Within harmonic transition-state theory on r2SCAN+rVV10//rev-vdW-DF2, Ta(CH3O)4(NH3)(ads) → Ta(CH3O)4(NH2)(ads) + H(ads) on ε-TaN(10-11) (N termination) (remark: the same calculation in rev-vdW-DF2 missed its lab check on barriers) is found to have a lg(k_fwd/s⁻¹) at 200 °C of 4.0, a lg(k_fwd/s⁻¹) at 300 °C of 5.6 and a lg(k_fwd/s⁻¹) at 400 °C of 6.8.

Within harmonic transition-state theory on optB88-vdW//rev-vdW-DF2, the reaction MoCp2Cl2* → Mo(cyclo[CCHCHCHCH])CpCl2* + H* on Mo(110) precovered with 3.4 C2H5 per nm² (periodic surface cell of 1.75 square nanometres) (remark: the same calculation in rev-vdW-DF2 missed its lab check on clean surfaces' barriers; an adsorbed state may be short-lived; it may split as it lands; may be too fast, as any rise to the separated fragments isn't counted; further bonds break past the saddle) is found to have a lg(k_fwd/s⁻¹) at 200 °C of 13.0, a lg(k_fwd/s⁻¹) at 300 °C of 13.1 and a lg(k_fwd/s⁻¹) at 400 °C of 13.1.

Within harmonic transition-state theory on rev-vdW-DF2, the elementary step C2* → 2C* on RuAl(110) terminated by both Al and Ru (remark: this method missed its lab check on barriers) is found to have a lg(k_fwd/s⁻¹) at 200 °C of 1.5, a lg(k_fwd/s⁻¹) at 300 °C of 3.5, a lg(k_fwd/s⁻¹) at 400 °C of 4.9 and a log10 of the reverse rate coefficient in s⁻¹ per surface site at 300 °C, for unit coverages of the reacting species of -4.2.

Within harmonic transition-state theory on optB88-vdW//rev-vdW-DF2, the reaction Ir(cod)(Cp)* + O* → Ir(cod)* + cyclo[CH(O)CHCHCHCH]* on Ir(100) (cod: 1,5-cyclooctadiene) (remark: the same calculation in rev-vdW-DF2 missed its lab check on barriers; the path may rise further; the barrier may be too low, as DFT didn't follow the whole path; only an estimate, as no saddle converged) is found to have a log10 of the forward rate constant in s⁻¹ at 200 °C, per site at unit coverages of 11.0, a log10 of the forward rate constant in s⁻¹ at 300 °C, per site at unit coverages of 11.2, a log10 of the forward rate constant in s⁻¹ at 400 °C, per site at unit coverages of 11.3 and a log10 of the reverse rate coefficient in s⁻¹ per surface site at 300 °C, for unit coverages of the reacting species of -15.0.

the reaction Zr(C2H4)Br3* → ZrBr3* + C2H4* on Al-terminated D023-ZrAl3(110) was studied in harmonic transition-state theory on r2SCAN+rVV10//rev-vdW-DF2 (remark: the same calculation in rev-vdW-DF2 missed its lab check on barriers), where its lg(k_fwd/s⁻¹) at 200 °C equals 2.3, its lg(k_fwd/s⁻¹) at 300 °C equals 4.3, its lg(k_fwd/s⁻¹) at 400 °C equals 5.6 and its log10 of the reverse rate coefficient in s⁻¹ per surface site at 300 °C, for unit coverages of the reacting species equals 9.4.

the reaction Al(C2H5)I* → AlI* + C2H5* on Al/Cu-terminated θ-CuAl2(101) was studied in harmonic transition-state theory on rev-vdW-DF2 (remark: this method missed its lab check on barriers), where its lg(k_fwd/s⁻¹) at 200 °C equals 4.0, its lg(k_fwd/s⁻¹) at 300 °C equals 5.4, its lg(k_fwd/s⁻¹) at 400 °C equals 6.4 and its log10 of the reverse rate coefficient in s⁻¹ per surface site at 300 °C, for unit coverages of the reacting species equals 6.7.

c-[CH(O)CHCH2CH2CHCH]* + O* → c-[CH(O)CHCHCH2CHCH]* + OH* on Rh(100) was studied in harmonic transition-state theory on rev-vdW-DF2 (remark: this method missed its lab check on barriers), where its log10 of the forward rate constant in s⁻¹ at 200 °C, per site at unit coverages equals 0.2, its log10 of the forward rate constant in s⁻¹ at 300 °C, per site at unit coverages equals 2.4 and its log10 of the forward rate constant in s⁻¹ at 400 °C, per site at unit coverages equals 3.9.

Within harmonic transition-state theory on optB88-vdW//rev-vdW-DF2, the elementary reaction CHNH* → CH* + NH* on the Sc–Si termination of ScSi(010) (indices for a cell with c < a < b) (remark: the same calculation in rev-vdW-DF2 missed its lab check on barriers) is found to have a lg(k_fwd/s⁻¹) at 200 °C of 2.0, a lg(k_fwd/s⁻¹) at 300 °C of 4.0, a lg(k_fwd/s⁻¹) at 400 °C of 5.4 and a log10 of the reverse rate coefficient in s⁻¹ per surface site at 300 °C, for unit coverages of the reacting species of 1.9.

dissociation of adsorbed cyclo[C(CH3)(SiH2)CHCHCHCH] into adsorbed MeCp and adsorbed SiH2 on Si-terminated HfSi(210), with axes b < c < a was studied in harmonic transition-state theory on rev-vdW-DF2 (remark: this method missed its lab check on barriers), where its lg(k_fwd/s⁻¹) at 200 °C equals 10.0, its lg(k_fwd/s⁻¹) at 300 °C equals 10.8, its lg(k_fwd/s⁻¹) at 400 °C equals 11.3 and its log10 of the reverse rate coefficient in s⁻¹ per surface site at 300 °C, for unit coverages of the reacting species equals 2.9.

the reaction SiH2Cl2* → SiHCl2* + H* on Si-terminated Mo3Si(110) precovered with 3.7 PF3 per nm² (periodic surface cell of 1.35 square nanometres) was studied in harmonic transition-state theory on r2SCAN+rVV10//rev-vdW-DF2 (remark: the same calculation in rev-vdW-DF2 missed its lab check on clean surfaces' barriers; the layer rearranges into a higher form than its reference, and a lower one may exist; an adsorbed state may be short-lived), where its lg(k_fwd/s⁻¹) at 200 °C equals 12.0, its lg(k_fwd/s⁻¹) at 300 °C equals 12.3 and its lg(k_fwd/s⁻¹) at 400 °C equals 12.4.

Within harmonic transition-state theory on optB88-vdW//rev-vdW-DF2, the reaction Ru(dmbd)(CO)3* → Ru(CO)3* + dmbd* on Ru(0001) precovered with 10.1 H per nm² (1.59 nm² cell, dmbd: 2,3-dimethylbutadiene) (remark: the same calculation in rev-vdW-DF2 missed its lab check on clean surfaces' barriers; a ligand is bound by another atom than usual; the search may have missed a lower arrangement of the layer; a lower path may have been missed; only an estimate, as no saddle converged; may be too fast, as any rise to the separated fragments isn't counted) is found to have a lg(k_fwd/s⁻¹) at 200 °C of 6.0, a lg(k_fwd/s⁻¹) at 300 °C of 7.5 and a lg(k_fwd/s⁻¹) at 400 °C of 8.6.

the dissociation of adsorbed SiH2Cl2 into adsorbed SiH2Cl and Cl on the Si-terminated C54-TiSi2(111) surface precovered with 1.7 C6H6/nm² (periodic surface cell of 1.82 square nanometres) was studied in harmonic transition-state theory on r2SCAN+rVV10//rev-vdW-DF2 (remark: the same calculation in rev-vdW-DF2 missed its lab check on clean surfaces' barriers; it may split as it lands; the saddle has no imaginary mode on a rigid slab), where its lg(k_fwd/s⁻¹) at 200 °C equals 9.1, its lg(k_fwd/s⁻¹) at 300 °C equals 9.8 and its lg(k_fwd/s⁻¹) at 400 °C equals 10.3.